Simulation summary

According to DFT-PBEsol, Pd₂RbCs₃C₄ [Cm] has a mean distance from Rb to its 12 nearest neighbours of 3.571 Å and a mean distance from Cs to its 12 nearest neighbours of 3.608 Å.